Calculated properties

V2Au (space group #12) by DFT-PBEsol → lowest zone-center optical phonon frequency (negative if imaginary) 97.07 cm⁻¹